DFT results

alpha-O (C2/m), -1% uniaxial strain along [010] | HISS (remark: doubtful: a reported test of magnetic order or of stability may not show what is said of it) | magnetic moment 1.00 μ_B/atom
Fe<sub>3</sub>Pd<sub>2</sub>Pt<sub>4</sub>Ni<sub>3</sub> (P2/m) | PET-OMat-S (machine-learned potential) | shear modulus (VRH average) 86.58 GPa | Young's modulus E in the Hill approximation 212.2 GPa | ν (Hill average) 0.225 | aggregate compressional wave velocity V<sub>P</sub> 4.240 km s⁻¹ | transverse sound velocity v<sub>t</sub> of the polycrystalline aggregate 2.524 km s⁻¹ | Debye temperature from elastic constants 348.4 K